DFT results

Crystal, Space group, System, Functional, Remark, Result
ScGa3Al2N6, R3, "C substituting for N (site 2 of 4), 1 in 24", r2SCANh, -, calculated widest gap near the Fermi level 2.480 eV; calculated gap between filled and empty levels 1.173 eV; net spin moment of the cell 1 μB; largest spin moment on one atom 0.429 μB
ordered Sn₀.₂₅Ge₀.₇₅Te, Pm, "Al_Ge defect (site 2 of 3), sublattice concentration 1/12", PET-OMat-S (machine-learned potential), doubtful: it includes the strain energy of another functional's geometry, substitution energy -0.07 eV
BiLa₂O₂, Fmmm, -, HSE06, -, calculated band gap 0.00 eV
InAg₂, Pnma, "(100) surface plane, 11.9 Å thick film", PBEsol, doubtful, density of states within about 0.2 eV of the Fermi level 0.372 states/eV per atom
ordered Rb₀.₅K₀.₅Au, Amm2, "(110) surface plane, 10.0 Å thick film", HSE06, -, calculated smallest direct gap 0.867 eV
Ag2Te2Se, C2/m, "(001) surface, 17.1 Å film", LDA, -, work function 5.51 eV
IrV₆Ge, Pm3̄, -, r2SCAN, -, lattice constant a 4.748 Å
Sn₃AgPd₅, P6₃/mcm, -, r2SCAN, -, density of states within about 0.4 eV of the Fermi level 0.330 states/eV per atom
SbGaTe3, P21/m, "sheet, 1 layer", rVV10, -, electron affinity 4.81 eV
PbSr₄S₅, I4/mmm, -, r2SCAN+rVV10, -, formation energy -2.19 eV/atom
CdRb₂F₄, I4/mmm, -, LDA+SOC, -, calculated band gap 3.51 eV
ordered AgTa₀.₇₅Nb₀.₂₅O₃, Im3̄m, -, MS1, doubtful: it includes the strain energy of another functional's geometry, formation energy -1.97 eV/atom
RuCaB, P4/nmm, "neutral V_B defect, 24-atom supercell, referenced to the pure elements", HSE06, doubtful: it includes the strain energy of another functional's geometry, formation energy 3.10 eV
AuAsTe₄, C2/m, "neutral Teᵢ defect, supercell size: 36 atoms", PBEsol, -, density of states within about 0.4 eV of the Fermi level 0.497 states/eV per atom
MgLa2HfO6, P21/c, -, PBEsol, -, formation energy -3.40 eV/atom
Ni₃Pd₄Co₅, Cm, "neutral V_Co defect (next to 4 Co, 3 Ni and 4 Pd), supercell size: 36 atoms", PBEsol, -, mean outward shift of the defect site's first shell of neighbours -0.008 Å; largest shift of a host atom 0.100 Å
Ga₂InCa₅, Fmmm, "neutral V_Ca defect (14-fold site), supercell size: 32 atoms", LDA, -, density of states within about 0.4 eV of the Fermi level 0.841 states/eV per atom
cubic double perovskite strontium aluminum tantalate, -, "H_O defect, sublattice concentration 1/24", HSE06, -, calculated widest gap near the Fermi level 3.974 eV; calculated gap between filled and empty levels 0.885 eV; net spin moment of the cell 1 μB; largest spin moment on one atom 0.627 μB
InCoIrSc, F4̄3m, "neutral Sc_In defect, supercell size: 32 atoms", r2SCAN, doubtful, density of states within about 0.4 eV of the Fermi level 0.369 states/eV per atom
Ge₅Si₂C, Pm, "Al_Ge defect (site 4 of 5), 5% Al doping", r2SCAN, -, density of states within about 0.4 eV of the Fermi level 0.135 states/eV per atom
CoCu₂Br₄, I4̄2m, "(101) surface plane, 4.9 Å thick film", PBEsol, -, electron affinity 4.77 eV
ordered In₀.₅Al₀.₅BN₂, Pmm2, "neutral V_Al defect, 32-atom supercell, referenced to the pure elements", r2SCAN, -, formation energy 5.66 eV
Ca5ZnO6, C2/m, "(010) surface, 10.0 Å film", r2SCAN, -, electron affinity 1.10 eV
Nb₃Ta₈, C2/m, -, HSE06, doubtful: it includes the strain energy of another functional's geometry, formation energy 0.00 eV/atom